Simulation summary

DFT (PBE) predicts that a (11-20)-oriented CoNiAl surface (#156) (5.2 Å thick film) has a computed E_gap of 0.0 eV.

HSE06 hybrid DFT gives an ultrathin sheet of Ga2SeS a computed largest eigenvalue gap in the neighborhood of the Fermi level of 3.227 eV and a computed highest occupied to lowest unoccupied eigenvalue gap of 3.227 eV.

DFT (PBEsol) gives a neutral N vacancy (next to 3 Ge) in Ge3Si3N8 (#146) (28-site supercell, all Δμ = 0 relative to the elemental phases) (remark: doubtful) an E_form of 2.6 eV.

DFT (PBE) predicts that Ga substituting for Pt in Pt (Fm-3m) (1 in 27) has a unit cell dimension a of 3.962 Å, a ⟨d⟩ from the doped site to its 12 NNs of 2.773 Å and a relative variation of the volume per atom of -0.293 %.

r2SCAN+D3(BJ)-ATM predicts that MgCd3Zn4O8 (#8) (remark: doubtful: it includes the strain energy of another functional's geometry) has an E_f of -1.6 eV/atom.

DFT (PBEsol) gives the (010) surface of Ga3Al2AsSb4 (Cm) (8.6 Å film) a ⟨dNN⟩ of 2.569 Å, a height difference between the highest and lowest nuclei in the film of 7.110 Å and a shortest nearest-neighbor distance of 2.441 Å.

DFT (PBE) gives Li21AlGa13 (#146) a density of states within about 0.4 eV of the Fermi energy of 0.182 states/eV per atom.

DFT (PBEsol) predicts that substitutional Co on the Pd site in IrPdGe (#129) (substitution level 1/8) has a substitution energy of 1.0 eV.

DFT-LDA predicts that a neutral Si vacancy (site 1 of 3) in Ti4Si3Ge (#10) (supercell of 32 atoms) has a density of states within about 0.4 eV of the Fermi energy of 0.658 states/eV per atom.

PET-OMat-S (machine-learned potential) predicts that TiNiSi2 (#31) has an atomic volume of 13 Å3/atom.

DFT-LDA gives the (110) surface of Nb2Cr2CN (P4mm) (8.5 Å film) (remark: doubtful) a work function of 4.4 eV.

LDA (VWN) predicts that an ultrathin sheet of TaSnSe4 (#10) (1L) has a density of states within about 0.2 eV of the Fermi energy of 0.443 states/eV per atom.